Compound	Case	Functional	Remark	Zn 2p XPS binding energy shift vs. the mean over Zn atoms in the defect-free film [eV]
amorphous InGaZnO₄	Zn atom (neighbours O at 1.97, 1.98, 2.05, 2.25 and 2.29 Å; nearest metal Ga at 2.92 Å), defect-free, quenched sample 4	r²SCAN ΔSCF	not checked against measurements; a learned potential made the glass	0.16